First-principles data

Task: estimate the DFT-r2SCAN result for Ge in Fd-3m (under uniaxial tension along [110], all other stress components relaxed).
Answer: spacing of the Ge-Ge neighbours stretched most by the load at 0% strain in tension 2.460 angstrom, spacing of the Ge-Ge neighbours stretched most by the load at 1% strain in tension 2.470 angstrom, spacing of the Ge-Ge neighbours stretched most by the load at 2.5% strain in tension 2.484 angstrom, spacing of the Ge-Ge neighbours stretched most by the load at 5% strain in tension 2.510 angstrom, spacing of the Ge-Ge neighbours stretched most by the load at 7.5% strain in tension 2.537 angstrom and spacing of the Ge-Ge neighbours stretched most by the load at 10% strain in tension 2.564 angstrom